{"formula": "Sr2YBiO6", "sg": "Pn-3", "xc": "DD-RSH-CAM with spin-orbit coupling", "theoretical band gap [eV]": 5.44}
{"formula": "CsPO3", "sg": "Pma2", "xc": "r2SCAN0", "theoretical band gap [eV]": 7.97}